Simulation summary

formula	space group	system	functional	remark	result
GeS	-	sheet, +1.5% uniaxial strain along a shortest lattice vector, other dimensions held	SevenNet-0 (machine-learned potential)	-	strain-induced change in total energy 0.819 meV atom⁻¹; 2D uniaxial stress σ (positive in tension) 0.426 N/m
gallium nitride (GaN)	-	-2.4% axial strain in the [1-100] direction	PBEsol	-	strain-induced change in total energy 6.090 meV atom⁻¹; stress along the uniaxial loading direction (positive for tension) -6.965 GPa
boron nitride (BN)	-	two-dimensional crystal, in-plane ε_xx = ε_yy = +2.4%	PBE	-	strain-induced change in total energy 32.32 meV atom⁻¹; average in-plane stress (tensile positive) 7.481 N/m
HfGeTe4	Cmc21, no. 36	(010) biaxial strain, ε = +1.5%	PBE+D3(BJ)	-	strain-induced change in total energy 3.004 meV atom⁻¹; average in-plane stress (σ_xx + σ_yy)/2 (tensile > 0) 1.236 GPa
CdZnW2O8	P2	-3% biaxial strain in the (001) plane, other dimensions held	MACE-MPA-0 (machine-learned potential)	-	strain-induced change in total energy 19.34 meV atom⁻¹; average in-plane stress (σ_xx + σ_yy)/2 (tensile > 0) -9.125 GPa
Co3NiSi4	R3, no. 146	+1.5% axial strain in the [1-100] direction	SevenNet-0 (machine-learned potential)	-	strain-induced change in total energy 1.542 meV atom⁻¹; stress along the uniaxial loading direction (positive for tension) 2.949 GPa
GaAlN2	R-3m	-1% biaxial strain in the (0001) plane	revPBE+D3	-	strain-induced change in total energy 3.620 meV atom⁻¹; average in-plane stress (σ_xx + σ_yy)/2 (tensile > 0) -6.535 GPa
monoclinic titanium monoxide	-	(001) biaxial strain, ε = +2%	SevenNet-l3i5 (machine-learned potential)	-	strain-induced change in total energy 7.223 meV atom⁻¹; average in-plane stress (σ_xx + σ_yy)/2 (tensile > 0) 5.244 GPa
Rb2NaBiCl6	P4/mmm	+2% biaxial strain in the (001) plane, other dimensions held	PET-OMAD-S+D3(BJ) (machine-learned potential)	-	strain-induced change in total energy 5.427 meV atom⁻¹; average in-plane stress (σ_xx + σ_yy)/2 (tensile > 0) 1.313 GPa
BiSn	Fm-3m, no. 225	-1% axial strain in the [110] direction	PBE+D3(BJ)	-	strain-induced change in total energy 0.211 meV atom⁻¹; stress along the uniaxial loading direction (positive for tension) -0.228 GPa
MoReS3Se	-	two-dimensional crystal, uniaxial Δa/a_0 = +1.5% at fixed transverse dimensions, with a the shortest lattice vector	PET-OMat-S (machine-learned potential)	-	strain-induced change in total energy 1.939 meV atom⁻¹; 2D uniaxial stress σ (positive in tension) 1.357 N/m
AuCu2AsSe3S	Cm, no. 8	+1.5% axial strain in the [001] direction	PET-OMAD-S (machine-learned potential)	-	strain-induced change in total energy 0.417 meV atom⁻¹; stress along the uniaxial loading direction (positive for tension) 0.404 GPa
ordered Mg0.5Cd0.5Al2O4	F-43m, no. 216	(001) biaxial strain, ε = -3%	PBE	-	strain-induced change in total energy 12.96 meV atom⁻¹; average in-plane stress (σ_xx + σ_yy)/2 (tensile > 0) -6.694 GPa
ordered CdSe0.5S0.5	P-4m2, no. 115	-1% axial strain in the [100] direction	CHGNet 0.3.0+D3(BJ) (machine-learned potential)	-	strain-induced change in total energy 0.106 meV atom⁻¹; stress along the uniaxial loading direction (positive for tension) -0.117 GPa
ordered SnS0.5Se1.5	C2/m, no. 12	(100) biaxial strain, ε = +1%	PBE+D3(BJ)	-	strain-induced change in total energy 1.801 meV atom⁻¹; average in-plane stress (σ_xx + σ_yy)/2 (tensile > 0) 1.136 GPa
Hg6ZnSeTe6	R3m	+1% uniaxial strain along [0001]	PET-OMAD-S (machine-learned potential)	-	strain-induced change in total energy 0.618 meV atom⁻¹; stress along the uniaxial loading direction (positive for tension) 0.577 GPa
zincblende cadmium sulphide	-	ε = +2% along [111], all other strain components zero	SevenNet-l3i5 (machine-learned potential)	-	strain-induced change in total energy 2.726 meV atom⁻¹; stress along the uniaxial loading direction (positive for tension) 1.669 GPa
La3FeAl2O9	Cmmm, no. 65	biaxially strained by +4.5% in the (001) plane, cell otherwise fixed	PBEsol	doubtful	strain-induced change in total energy 44.07 meV atom⁻¹
Ti3MoCN	Imm2, no. 44	-3% axial strain in the [010] direction	CHGNet 0.3.0 (machine-learned potential)	-	strain-induced change in total energy 8.984 meV atom⁻¹; stress along the uniaxial loading direction (positive for tension) -7.827 GPa
YScGaN3	Imm2	+1.5% biaxial strain in the (001) plane	MACE-MPA-0+D3(BJ) (machine-learned potential)	-	strain-induced change in total energy 6.108 meV atom⁻¹; average in-plane stress (σ_xx + σ_yy)/2 (tensile > 0) 5.429 GPa
GeSiO4	Cmmm	-2% uniaxial strain along [100]	rigid-ion Morse (force field)	-	strain-induced change in total energy 4.066 meV atom⁻¹; stress along the uniaxial loading direction (positive for tension) -7.518 GPa
Ge5Si11	Pm	+1% biaxial strain in the (001) plane	MACE-MPA-0 (machine-learned potential)	-	strain-induced change in total energy 2.377 meV atom⁻¹; average in-plane stress (σ_xx + σ_yy)/2 (tensile > 0) 1.768 GPa
R8 germanium	R-3, no. 148	(0001) biaxial strain, ε = +0.8%	Tersoff (force field)	-	strain-induced change in total energy -11.08 meV atom⁻¹; average in-plane stress (σ_xx + σ_yy)/2 (tensile > 0) 5.600 GPa
La3YO6	Cm, no. 8	(001) biaxial strain, ε = -1%	PET-OMat-S (machine-learned potential)	-	strain-induced change in total energy 2.259 meV atom⁻¹; average in-plane stress (σ_xx + σ_yy)/2 (tensile > 0) -2.295 GPa